Q: What does RPBE on rescaled r²SCAN geometries give for the Cu_Ru–Cu_Ru defect pair in ruthenium [P6₃/mmc, #194] (96-site supercell, 4.31 Å apart, on lattice sites 4.27 Å apart, sharing 3 host neighbours) (remark: the same calculation in r2SCAN missed its lab check on indium's pairs in Cu and Ag)?
A: The binding energy Eb (positive values indicate an attractive interaction) is 0.004 eV.